Simulation summary

With r2SCAN with HSE06 band edges, we obtain for an As_i center in C1 N4 Si2 (Aea2, no. 41) (remark: a lower state may be missing; a further charge may be stable; the carriers may be the host's own; a charge may not be stable) a lowest stable charge of -3 e. Calculations on Ti on B's site in cubic BAs (F-43m) (neutral, 1 unpaired electron, Ti relaxed off the site, like an interstitial beside a vacancy) with HSE06 (partly with r2SCAN force constants) + T-matrix and Boltzmann transport (remark: the same calculation in r2SCAN missed its lab check; leaves out scattering by the defect's spin or reorientation; rough, as its electronic state depends on the k-points) yield a lattice thermal conductivity at 300 K (1e17 defects/cm³) of 1530 W/(m K), a lattice thermal conductivity at 300 K (1e18 defects/cm³) of 1030 W/(m K), a lattice thermal conductivity at 300 K (1e19 defects/cm³) of 309 W/(m K) and a lattice thermal conductivity at 300 K (1e20 defects/cm³) of 84.9 W/(m K). With rev-vdW-DF2, we obtain for OH adsorbed on Mo(110) a shortest bond from adsorbate O to surface Mo of 2.14 Å and a O-H bond length within the adsorbate of 0.97 Å. Calculations on the loss of F⁻ from RuF3(NH2) on gas-phase electron attachment to leave neutral RuF2(NH2) with CCSD(T)//ωB97X-D3(BJ) (remark: not checked against measurements; a ground state's spin is unsure) yield a thermochemical threshold energy at 0 K of 0.21 eV. With ωB97M-V//PBE0-D3(BJ), we obtain for the gas-phase reaction SiCl3(OiPr) → SiCl3(OH) + propene (remark: not checked against measurements) a reaction enthalpy at 298 K of 69.2 kJ/mol, a Gibbs energy of reaction at 298 K and 1 bar of 14 kJ/mol, a Gibbs energy of reaction at 500 K and 1 bar of -26 kJ/mol and a Gibbs energy of reaction at 700 K and 1 bar of -66 kJ/mol. Calculations on the elementary step NH2* + O* → NH* + OH* on Rh(211) with r2SCAN+rVV10//rev-vdW-DF2 (remark: not checked against measurements; the slab's lower magnetic state isn't used) yield a reaction energy (each species adsorbed separately) of 0.01 eV. Calculations on S_Si substitution at the Σ11 (113)[1-10] STGB in CaF2-type CoSi2 (solute coverage 1.07 atoms/nm²) with r²SCAN yield a shortest S-Co distance of 2.15 Å, a shortest S-Si distance of 2.17 Å and an expansion normal to the boundary, relative to the clean one of -0.01 Å. With r²SCAN, we obtain for an O atom (bonded to 1 In, 1 Ga and 2 Zn; 3.22 Å from the defect) at interstitial H (charge -1; as H on metal; nearest metals Zn at 1.7 Å, Zn at 1.7 Å, Zn at 2.4 Å, Zn at 2.5 Å and Zn at 3.0 Å) in melt-quenched amorphous InGaZnO4 (quench rate 270 K/ps) (remark: not checked against measurements; a learned potential made the glass; usually not the lowest form at this charge; without the cell's charged background, about 0.2 eV higher per unit of positive charge; with the core hole its sign may differ) an initial-state O 1s binding-energy shift (relative to its element's mean in the defect-free film) of 0.32 eV and an initial-state O 1s binding-energy shift (relative to the same atom without the defect) of -0.04 eV. Calculations on the gas-phase dissociation SiCl(SH) → Si(SH) + Cl with B2GP-PLYP-D3(BJ)//ωB97X-D3(BJ) (remark: not checked against measurements) yield a bond dissociation energy at 0 K of 4.29 eV. Calculations on the gas-phase oxidative addition RhCp + HI → RhHCpI with ωB97X-D3(BJ) yield a Hirshfeld charge on the Rh in the product of 0.26 e. Calculations on the gas-phase dissociative ionization e⁻ + Sn(allyl)Me3 → Sn(allyl)Me2 + CH3⁺ + 2 e⁻ with ωB97M-V//ωB97X-D3(BJ) (remark: not checked against measurements) yield a thermochemical threshold energy at 0 K of 12.69 eV. With r²SCAN, we obtain for Mo1 Pt2 (Immm, no. 71) (remark: not checked against measurements; the lattice has imaginary phonons at 295 K in one or more functionals) a share of the projected density of states at the Fermi level (Mo s orbitals) of 3 %, a share of the projected density of states at the Fermi level (Mo p orbitals) of 1 %, a share of the projected density of states at the Fermi level (Mo d orbitals) of 53 %, a share of the projected density of states at the Fermi level (Pt s orbitals) of 2 %, a share of the projected density of states at the Fermi level (Pt p orbitals) of 3 % and a share of the projected density of states at the Fermi level (Pt d orbitals) of 38 %. Calculations on the reaction Si3H8(g) → Si2H5* + SiH3* (dissociative adsorption) at the two atoms of one dimer (bare Si and bare Si) on otherwise Cl-terminated Si(001)-(2×1) (lateral cell size 2.36 nm²) with transition-state theory on HSE06-D3(BJ)//r2SCAN+rVV10 (remark: r2SCAN+rVV10 missed its lab check on barriers) yield a log10 of the rate constant of crossing the barrier in s⁻¹ (from the adsorbed state, 800 °C) of 10.1 and a log10 of the rate constant of crossing the barrier in s⁻¹ (from the adsorbed state, 1000 °C) of 10.3. Calculations on (cyclopentadienyl)tris(dimethylamido)hafnium adsorbed on a full inhibitor layer of N,N-dimethylaniline (bound by PhNMe2 → C8H10N* + ½ H2; 2.0 per nm²), less one molecule per cell, on W(110) (clean surface) (supercell area 1.48 nm², p_gas = 10 Pa) with transition-state theory on r2SCAN+rVV10 (remark: not checked against measurements; with estimated vibrations) yield a log10 of the equilibrium fractional coverage by the intact molecule, ignoring reactions (250 °C) of 0.0. With ωB97X-D3(BJ), we obtain for gaseous SnFI3 (name: fluorotriiodotin) a Hirshfeld charge on the Sn atom of 0.43 e, a Hirshfeld charge on the F atom of -0.29 e and a Hirshfeld charge on each I atom of -0.05 e. Calculations on the reaction Ir(acac)(CO)2(g) + 2 AlI3(g) → IrAl(s) + Al(acac)I2(g) + 2 CO(g) + 2 I2(g) (acac: acetylacetonate) with rev-vdW-DF2 (remark: this method missed its lab check, putting depositions too far uphill) yield an electronic reaction energy of 0.79 eV, a reaction free energy with each gas at 1 bar (200 °C) of -0.42 eV, a reaction free energy with each gas at 1 bar (300 °C) of -0.65 eV and a reaction free energy with each gas at 1 bar (400 °C) of -0.88 eV. Calculations on the reaction Si3H8(g) → SiH(SiH3)2* + H* (dissociative adsorption) at neighbouring atoms of two dimers in one row (bare Ge and bare Ge) on clean Si(001)-2×1 (2.36 nm² cell) with RPBE//r2SCAN+rVV10 (remark: not checked against measurements) yield an adsorption energy before reaction (negative if bound) of 0.22 eV. Calculations on the reaction Ir(cod)(Cp)* → Ir(cyclo[CCH2CH2CHCHCH2CH2CH])(Cp)* + H* on Ir(111) (cod: 1,5-cyclooctadiene) with RPBE//rev-vdW-DF2 (remark: the reactant is unbound in this method, so this means little) yield an activation barrier from the adsorbed reactant of 1.46 eV. Calculations on GaMe3 adsorbed on β-Si3N4(0001) with 6.0 NH2 and 6.0 NH per nm² (undissociated, 0.67 molecules/nm²) with r2SCAN+rVV10 yield a shortest bond from adsorbate Ga to surface N of 2.14 Å and a largest change in Ga-C bond length on adsorption of 0.030 Å. With transition-state theory on optB88-vdW//r2SCAN+rVV10, we obtain for HfCl4 adsorbed on a full inhibitor layer of butanethiol (bound by BuSH → C4H9S* + ½ H2; 5.7 per nm²) on Ru(0001) (clean surface) (slab cell with a surface area of 1.57 nm²) (remark: not checked against measurements; with estimated vibrations) a log10 of the rate constant of molecular desorption in s⁻¹ (150 °C) of 12.1 and a log10 of the rate constant of molecular desorption in s⁻¹ (250 °C) of 13.0. Calculations on fluorine substituted on the oxygen site at the 180° domain wall on (010) in ferroelectric Pca2_1 Hf0.5Zr0.5O2 (opposite sign of tetragonal distortion in the two domains, no polar-layer offset, local Pbca structure, cations layered along [001], defect of charge +1 at fractional coordinates (0.25, 0.25, 0.25) of the paraelectric parent, 4-coordinated oxygen site, wall area 53 Å² per defect, oxygen crosses the cation plane as the wall moves) with r2SCAN+rVV10 (remark: not checked against measurements; uncorrected for its images' field, which can attract the wall) yield a barrier for the wall to step through the defect (easier direction) of 0.834 eV, a barrier for the wall to step through the defect (harder direction) of 0.860 eV, a highest overall climb for the wall to pass the defect (easier direction) of 0.864 eV and a highest overall climb for the wall to pass the defect (harder direction) of 0.877 eV. With PBEsol + Boltzmann transport with a constant relaxation time, we obtain for CaPd2Si2 (I4/mmm) (r2SCAN structure) (remark: the same calculation in r2SCAN missed its lab check on Hall coefficients for a constant mean free path; a component's sign depends on the scattering that is assumed) an ordinary weak-field Hall coefficient at 295 K (negative if electron-like) (field along a) of 1.14 ×10⁻¹⁰ m³/C, an ordinary weak-field Hall coefficient at 295 K (negative if electron-like) (field along c) of -0.181 ×10⁻¹⁰ m³/C and an ordinary weak-field Hall coefficient at 295 K (negative if electron-like) (averaged over directions) of 0.696 ×10⁻¹⁰ m³/C. Calculations on gaseous MoClBr4 (name: tetrabromochloromolybdenum) with binary-encounter-Bethe (BEB) theory on Hartree-Fock orbitals with an ωB97M-V threshold (remark: not checked against measurements; its ionization threshold is unsure; Hartree-Fock's electronic state may differ from DFT's) yield a peak total electron-impact ionization cross section of 21.8 Å² and an electron energy at the peak of the ionization cross section of 66 eV. With r2SCAN+rVV10, we obtain for Ag_4 cluster on the clean TiC(100) surface (lowest-energy geometry found, no chemical reaction with the support) (remark: this method missed its lab check) a binding energy per atom against isolated adatoms (positive if bound) of 0.54 eV, an energy to detach one atom as an isolated adatom of 0.69 eV, an energy per atom relative to the bulk metal of 0.81 eV, a binding energy per atom against free atoms (positive if bound) of 2.36 eV and an energy to split into adsorbed clusters of 2 and 2 atoms of 1.15 eV.